Calculated properties

[rev-vdW-DF2] 3R-MoSSe, +2% strain along the [11-20] axis, no transverse cell relaxation: harmonic average of the effective mass of holes over crystal directions = 0.806 m₀, E_strained − E_unstrained = 4.481 meV per atom, tension-positive uniaxial stress = 3.618 GPa
[rev-vdW-DF2] orthorhombic silicon diselenide: conduction-band effective mass = 0.61 m₀
[HSE06] In4Ga3P6As [Cm], +3.38% shear strain between [010] and [100]: calculated lowest direct bandgap = 1.489 eV
[SevenNet-l3i5 (machine-learned potential)] L21 Co2MnGa, +4.5% strain along the [110] axis, no transverse cell relaxation: E_strained − E_unstrained = 20.06 meV per atom, tension-positive uniaxial stress = 11.71 GPa
[LDA] GeSi9 [Cm]: conduction-band effective mass = 0.26 m₀
[PBE] brookite titanium dioxide: calculated lowest direct bandgap = 2.335 eV [measured: band gap 3.2 eV (brookite, direct)]
[PBEsol] NaAgHgO2 [I4mm], under 2.5 GPa: average volume per atom = 14.7 Å³ per atom
[PBEsol] MgCoO2 [R-3m]: density of states N(E) averaged over approximately E_F ± 0.2 eV = 0.676 states/eV per atom, Fermi velocity averaged over the Fermi surface = 1.278 10⁵ m/s, spin polarization near E_F = -100 %, maximum local spin moment = 2.557 μ_B